Crystal & Symmetry & Case & Functional & Remark & Result \\
\hline
PbIn16Ge7Te32 & I-4 & (100) surface & r2SCAN & perhaps lowered by a distortion & surface energy 0.26 J/m² \\
Na2CuF4 & P21/c & start: r²SCAN & G0W0 from r2SCAN & - & band gap by G0W0 from r2SCAN 5.95 eV; least direct gap within one spin by G0W0 from r2SCAN 5.95 eV; splitting of the conduction edge between the spins by G0W0 from r2SCAN 1.50 eV; splitting of the valence edge between the spins by G0W0 from r2SCAN 0.59 eV \\
Nb3N2 & R-3c & - & r2SCAN & - & energy of formation -1.13 eV per atom \\
SrGe(BO3)2 & R-3 & - & r2SCAN & - & energy of formation -2.59 eV per atom \\